Computed values

Formula & Symmetry & Case & Method & Remark & Result \\
\hline
aluminum niobate & Cmmm, no. 65 & uniaxially strained by +1% along [001] & LDA & - & min. optical phonon freq. at Γ (imag. as negative) 24.53 cm-1; one-third of the trace of the high-frequency dielectric tensor 5.142; static refractive index n(0) averaged over directions 2.268 \\
CSi2N4 & P21/m, no. 11 & uniaxially strained by +2% along [010] & LDA & without LO-TO splitting & highest optical phonon frequency at Γ 1232 cm-1 \\
sodium lanthanum titanate & P4/mmm, no. 123 & - & MACE-MPA-0 (machine-learned potential) & without LO-TO splitting & highest optical phonon frequency at Γ 781 cm-1 \\
V6AlSb & P-6m2 & at 7.5 GPa & CHGNet 0.3.0 (machine-learned potential) & - & volume 14 Å³/atom \\
HfTiSi2O8 & I-4m2 & - & MS2 & - & volume 10 Å³/atom \\
Fe2Co2PtNi & Amm2, no. 38 & +2.4% (010) biaxial strain & PET-OMat-S (machine-learned potential) & - & volume 12 Å³/atom \\
TiSnSSe3 & - & two-dimensional structure & PET-OMAD-S (machine-learned potential) & - & min. optical phonon freq. at Γ (imag. as negative) 50.94 cm-1 \\
Ta2MoTiSi4 & Pmm2, no. 25 & - & GGA-PBEsol & - & enthalpy of formation -0.4 eV atom⁻¹ \\
SnSi3 & Fmm2, no. 42 & - & GFN1-xTB (tight binding) & - & volume 25 Å³/atom \\
Ti2RuNiSi2 & R-3m & - & PET-OMat-S (machine-learned potential) & - & arithmetic mean of the Voigt and Reuss shear moduli 42.13 GPa; modulus of elasticity (Hill average) 115.1 GPa; elastic stiffness constant C11 183.8 GPa; elastic stiffness constant C12 132.4 GPa; elastic stiffness constant C13 109.7 GPa; elastic stiffness constant C33 214.2 GPa \\
cubic perovskite SrNbO3 & Pm-3m & -1.2% biaxial strain in the (001) plane & WC & doubtful: the k-mesh, or the interpolation on it, may be too coarse & N(EF) 0.247 states/eV per atom \\
In2Ga3AlP6 & Cm, no. 8 & - & PBE+D3 & doubtful: it includes the strain energy of another functional's geometry & enthalpy of formation -0.4 eV atom⁻¹ \\